Calculated properties

Crystal & Symmetry & Case & Theory & Remark & Result \\
\hline
InAlP2 (P-4m2) with Zn on 6.25% of the Al sites (6.8×10²⁰ cm⁻³) & - & ordered alloy, periodic array of neutral dopants, at the undoped r2SCAN lattice, no spin-orbit coupling & HSE06 on r2SCAN geometries & not checked against measurements & E_V(doped) − E_V(undoped) with the host cores aligned 0.115 eV; Bloch character retained by the valence band edge 97 %; projection of the VBM state onto Zn 1.3 %; conduction-band shift ΔE_c relative to the undoped crystal, aligned at the host cores 0.068 eV; Bloch character retained by the conduction band edge 99 %; CBM weight on Zn 0.8 % \\
transfer of one hydrogen atom from SiH2I2* to the surface, leaving SiHI2*, on Ni/Si-terminated NiSi(111) at an initial coverage of 7.8 Ni* per nm² & - & in-plane cell area 1.16 nm² & harmonic transition-state theory on optB88-vdW//rev-vdW-DF2 & the same calculation in rev-vdW-DF2 missed its lab check on clean surfaces' barriers; the path may rise further; only an estimate, as no saddle converged; further bonds break past the saddle & base-10 logarithm of the reactive sticking coefficient at 300 °C 0.0 \\
amorphous Ga-Zn oxide (Ga:Zn = 5:1) & - & O atom (bonded to 3 Ga; 2.60 Å from the defect) at interstitial H (charge +1; as a hydroxyl; nearest metals Ga at 2.3 Å, Ga at 2.3 Å, Ga at 2.5 Å, Ga at 3.3 Å and Ga at 3.3 Å) & DFT (r2SCAN) & not checked against measurements; a learned potential made the glass; without the cell's charged background, about 0.2 eV higher per unit of positive charge; with the core hole its sign may differ & initial-state contribution to the O 1s binding energy shift from the average over O atoms in the defect-free film 0.22 eV; O 1s binding energy shift without final-state effects, relative to the same atom in the absence of the defect -0.05 eV \\
Al5W & P6322, no. 182 & reconfigured defect derived from C substituting for W & RPBE + defect scattering theory & not checked against measurements; only the initial slope, as a whole at.% may add far less; a host atom left its site as it relaxed & isotropic average of the dilute-limit defect resistivity per at.% 92.8 μΩ cm per at.% \\
amorphous Ga-Zn oxide (Ga:Zn = 1:1) & - & O atom (bonded to 1 Ga and 2 Zn; 3.05 Å from the defect) at an O vacancy (charge +2; the missing O was bonded to 1 Ga and 3 Zn; nearest metals Ga at 2.2 Å, Zn at 2.7 Å, Zn at 2.8 Å, Zn at 2.8 Å and Zn at 3.1 Å) & HSE06 on r2SCAN geometries & such values missed their lab check; a learned potential made the glass; includes a lasting rearrangement of the glass & C_Q(¹⁷O) 6.64 MHz \\
In replacing Hf near the interface of an amorphous HfO2 layer on amorphous InGaZnO4 & - & layer: amorphous HfO2, distance from interface 1: 1.5 Å, bonded atoms: 6 O & DFT (r2SCAN) & one site in one model; a metastable level in HSE06; the same calculation in HSE06 missed its lab check & (0/-1) charge transition level above the VBM of amorphous InGaZnO4 0.49 eV \\
freestanding (111)-oriented ZrO2 thin film 6 cation layers thick, cut from the ferroelectric orthorhombic Pca2_1 phase & - & polar axis ∥ c, per 1×2 cell (92 Å²): 2 adsorbed OH⁻ (+P face), 2 adsorbed H⁺ (−P face), 1 Si_Zr (outermost cation layer, −P face) & LDA on r2SCAN+rVV10 geometries & not checked against measurements & ΔE_sol (reactant α-cristobalite, product m-ZrO2) 0.694 eV per Si \\
amorphous In-Ga-Zn oxide (In:Ga:Zn = 2:1:3) & - & O atom (bonded to 2 In and 1 Ga; 3.82 Å from the defect) at interstitial H (charge +1; as a hydroxyl; nearest metals Zn at 2.4 Å, In at 2.7 Å, In at 2.7 Å, Zn at 2.9 Å and Zn at 3.0 Å) & DFT (r2SCAN) & not checked against measurements; a learned potential made the glass; without the cell's charged background, about 0.2 eV higher per unit of positive charge; with the core hole its sign may differ & initial-state contribution to the O 1s binding energy shift from the average over O atoms in the defect-free film -0.04 eV; O 1s binding energy shift without final-state effects, relative to the same atom in the absence of the defect 0.36 eV \\
ZnTe & F-43m & Bi on Zn's site & hybrid DFT (HSE06) & - & closest bismuth–tellurium distance, charge state +1 2.94 Å; Bi off-site displacement, q = +1 0.16 Å; closest bismuth–tellurium distance, charge state 0 2.91 Å; Bi off-site displacement, q = 0 1.06 Å; closest bismuth–zinc distance, charge state -1 2.71 Å; Bi off-site displacement, q = -1 1.05 Å \\
clean TiN(100) & - & one impact of a neutral 35 eV Ar atom, at normal incidence, lateral offsets 1.08 Å from N at the top and 1.12 Å from Ti 0.2 Å down from the top, surface at 0 K & r2SCAN molecular dynamics & not checked against measurements; one trajectory, not a mean & Ar kinetic energy after reflection 4.23 eV; energy ratio E_1/E_0 of the scattered Ar projectile 12.1 %; angle of emergence of the backscattered Ar from the normal 3 °; deflection angle of the reflected Ar from its incoming direction 177 ° \\
bimolecular gas-phase exchange ReCl5 + BH3 → ReHCl4 + BH2Cl & - & - & PW6B95-D3(BJ)//ωB97X-D3(BJ) (ωB97X-V for some structures) & not checked against measurements; strong spin-orbit coupling is left out & enthalpy of the transition state at 298 K relative to the separated reactants for step 1 of 2 on the triplet pathway -10.1 kJ mol⁻¹ \\
single Fe atom adsorbed on Ru(10-10) & - & - & r2SCAN+rVV10 & this method missed its lab check on metal adatoms; the slab's magnetism may be an artefact & atomic adsorption energy with respect to the isolated atom (negative means binding) -4.773 eV \\
amorphous In-Ga-Zn oxide (In:Ga:Zn = 1:4:1) & - & O atom (bonded to 3 Ga; 2.77 Å from the defect) at an O vacancy (charge 0; the missing O was bonded to 1 In and 3 Ga; nearest metals Ga at 1.5 Å, Ga at 2.0 Å, Ga at 2.4 Å, In at 2.5 Å and Ga at 3.2 Å) & HSE06 on r2SCAN geometries & such values missed their lab check; a learned potential made the glass & C_Q(¹⁷O) 5.40 MHz \\
adsorbed Ge monomer on the clean (001) surface of beta-Mo2N & - & - & r2SCAN+rVV10 & this method missed its lab check on barriers; the slab's magnetism may be an artefact & adatom migration barrier for hopping in the most favorable direction 1.380 eV \\
Mg-substituted m-phase Hf0.5Zr0.5O2 (P21/c) with a Mg cation fraction of 6.25% and a compensating O-vacancy fraction of 3.12% & - & on a (111) polar-phase template at -2% epitaxial strain, in its own energetically favored orientation, one Hf15Zr15Mg2O62 quasirandom configuration & DFT (r2SCAN) & not checked against measurements; the monoclinic phase is strongly distorted & relative energy (polar Pca2_1 film = 0) -12.8 meV per formula unit \\
dysprosium oxide & Ia-3, no. 206 & Au substitutional on Dy, 24d site, 6-fold O coordination, mean distance 2.28 Å & G0W0 from r2SCAN + r2SCAN relaxation energies & spin-orbit coupling matters here, and is left out; less sure for a partly filled d or f shell; may be too deep; the host's gap may be too narrow; not converged with the cell's size; not checked against measurements & (0/2−) defect level above the top of the valence band 2.69 eV \\
a bilayer of MoSiGeN4 (N-Ge-N-Mo-N-Si-N from the bottom) on WSi2N4 in AbBcBbA CaAbAaC stacking & - & sites lettered from the bottom, anions in capitals, strained to a common lattice & rev-vdW-DF2 & not checked against measurements & VBM energy with the top-side vacuum level set to zero -4.795 eV; CBM vs. vacuum (top surface) -3.952 eV \\
aminated m-HfO2(001) with 3.8 bridging NH2/nm² and 3.8 bridging OH/nm² & - & O atom (bonded to 2 H, and to Hf of the surface; donating an H bond to O) of intact adsorbed H2O, surface coverage 0.95 nm⁻² & HSE06 ΔSCF on r2SCAN+rVV10 geometries & not checked against measurements; the surface is metastable, as it has a lower form; at best metastable, as a reacted form is lower & O 1s binding energy shift relative to O bonded to 2 H in gas-phase H2O -1.26 eV \\
amorphous Si2N2O surface with 1.7 NH2/nm², 3.4 OH/nm² and 3.4 NH/nm² & - & etch step (*NH)(*O)SiF2 + HF(g) + HF(g) → (*NH)SiF3 + *OH + HF(g) (HF breaking the Si-O back bond, with a second HF as the proton's relay; once the site has reacted with 1 HF), the Si whose 1.62 Å bond is severed, initially bonded to F (1.58, 1.60 Å), O (1.62 Å) and N (1.68 Å), simulation cell of 1.18 nm² & r2SCAN+rVV10 & this method missed its lab check on barriers; a higher saddle may lie on the way; a proton is already shared or passed in the adsorbed state; its edge-sharing tetrahedra may be unusually reactive; one patch of a glass that a learned potential made; one site of one small amorphous model; the saddle covers only a later part of the step; the surface is metastable, as it has a lower form & intrinsic activation barrier (referenced to the adsorbed reactants) 1.95 eV \\
reaction Ti(N(CH3)2)3(Cp)* → Ti(N(CH3)2)3* + (Cp)* on Si/Ti-terminated C54-TiSi2(131) (axes a < b < c) & - & - & harmonic transition-state theory on r2SCAN+rVV10//rev-vdW-DF2 & the same calculation in rev-vdW-DF2 missed its lab check on barriers; an adsorbate's ring lies on the surface, and has nearly left its metal & log10(k_1/s⁻¹), forward step, T = 200 °C 10.5; log10(k_1/s⁻¹), forward step, T = 300 °C 10.8; log10(k_1/s⁻¹), forward step, T = 400 °C 11.0 \\
scandium trialuminide & Pm-3m, no. 221 & interstitial Br diffusion, in its equilibrium configuration Br kicks out a host Al and occupies its site, at the rate-limiting transition state for 3D diffusion, Br coordinated by 3 Al and 2 Sc, host Al displaced off-lattice & DFT (r2SCAN) & - & d_min(Br-Al) 2.25 Å; d_min(Br-Sc) 2.51 Å; off-centre distance of bromine from the closest ideal aluminum site (vacated) 1.41 Å \\
isolated Pt adatom on graphene under 3% biaxial tensile strain & - & - & transition-state theory on rev-vdW-DF2 with r2SCAN+rVV10's prefactor & the same calculation in r2SCAN+rVV10 missed its lab check on barriers & per-path rate constant for hopping in the lowest-barrier direction at 25 °C 4e+09 s⁻¹; per-path rate constant for hopping in the lowest-barrier direction at 100 °C 1.4e+10 s⁻¹; per-path rate constant for hopping in the lowest-barrier direction at 250 °C 5.8e+10 s⁻¹ \\
MgZn3Se4 & P-43m & Y on Zn's site, an ordered alloy & r2SCAN with HSE06 band edges + a hydrogenic model with r2SCAN's band mass & the host's gap may be too narrow; this method missed its lab check & (1+/0) defect level above the top of the valence band 2.61 eV; (1+/0) defect level below the bottom of the conduction band 0.03 eV \\
CH3C(CH2)(CH3)NH2(ads) on Co(0001) & - & - & rev-vdW-DF2 & - & net atoms-in-molecules (AIM) charge of the adsorbate -0.25 e; work-function difference between the surface with and without the adsorbate, one adsorbate per 0.85 nm² -1.38 eV; highest harmonic vibrational frequency of the adsorbate 3382 cm-1 \\
reaction Rh(cod)(Cp)* → Rh(cod)* + (Cp)* on Rh(111) precovered with 7.6 O per nm² & - & 1.57 nm² cell, cod: 1,5-cyclooctadiene & rev-vdW-DF2 & this method missed its lab check on clean surfaces' barriers; the layer rearranges into a higher form than its reference, and a lower one may exist; the layer has a lower arrangement that the search missed; the search may have missed a lower arrangement of the layer; the path may rise further; only an estimate, as no saddle converged & intrinsic activation energy of the surface step, from the adsorbed reactant 0.93 eV \\
oxygen vacancy with 2 added hydrogen atoms near the interface of Al2O3 on Ga-terminated GaAs(001) & - & 0.1 Å into the amorphous Al2O3 from interface 1, the upper cation-terminated (001) face of GaAs against Al2O3 & hybrid DFT (HSE06) & one site in one model; the passivant doesn't stay bonded at the defect; includes a wider rearrangement of the stack; this method missed its lab check & ε(+4/+2) − E_VBM, GaAs 0.37 eV \\
NH3* → NH2* + H* on Mo(321) precovered with 1.2 C6H6/nm² & - & in-plane cell area 1.67 nm² & optB88-vdW//rev-vdW-DF2 & the same calculation in rev-vdW-DF2 missed its lab check on clean surfaces' barriers; the clean surface's cell may differ in width & transition-state energy relative to that on the clean surface, both referenced to the gas phase 0.06 eV \\
polar orthorhombic (Pca21) ZrO2 with Ga on 12.5% of the cation sites and compensating vacancies on 3.12% of the O sites & - & (111) film at 0% biaxial strain, one quasi-random Zr28Ga4O62 cell & r2SCAN+rVV10 & the polar phase is strongly distorted & ⟨Z*⟩ of Ga 3.44 e; ⟨Z*⟩ of Zr 5.29 e; ⟨Z*⟩ of O -2.61 e \\
a free-standing (110) film of 8 cation layers cut from polar orthorhombic (Pca21) Hf0.5Zr0.5O2 & - & polar axis c, Hf and Zr in alternate planes, with 1 × (O added as a peroxide) on each face per 37 Å² cell & r2SCAN on r2SCAN+rVV10 geometries & not checked against measurements & surface energy σ (mean of both faces, relative to the crystal and free O2 at 0 K) 1.7 J/m2; formation energy relative to monoclinic P21/c bulk and gas-phase O2 at 0 K 555.9 meV per cation; energy of the uncleaved crystal above the bulk monoclinic phase (space group P21/c) 55.3 meV per cation; adsorption energy per O atom as peroxide, relative to the bare film and O2 (negative if favorable) 0.047 eV; absolute vacuum-level difference between the two surfaces 0.01 eV \\
single F-for-O substitution in an amorphous oxide with cation composition In:Ga:Zn = 1:1:2 & - & O site originally coordinated by three Zn (1.93, 2.01, 2.11 Å) and one In (2.08 Å) & HISS & a learned potential made the glass; not checked against measurements; one site in one model; one of its charges may have a lower form; includes a lasting rearrangement of the glass & (1+/1−) defect level below the bottom of the conduction band -0.08 eV \\
Ge on Ni's site in amorphous Ni55W45 & - & mean over sites & DFT (r2SCAN) & this method missed its lab check; a learned potential made the glass; only 2 sites gave a value; sites were chosen for an easy hop of the host's atom & Q − Q_self for the vacancy hop, with Ni as the self-diffusing atom (barrier difference less binding) -0.23 eV \\
gaseous Cu(OH)2 & - & name: dihydroxocopper & binary-encounter-Bethe (BEB) theory on Hartree-Fock orbitals with an ωB97M-V threshold & not checked against measurements; its ionization threshold is unsure & Maxwellian-averaged ionization rate coefficient at an electron temperature of 2 eV 6.3e-17 m³/s; Maxwellian-averaged ionization rate coefficient at an electron temperature of 3 eV 6.7e-16 m³/s; Maxwellian-averaged ionization rate coefficient at an electron temperature of 5 eV 5.4e-15 m³/s \\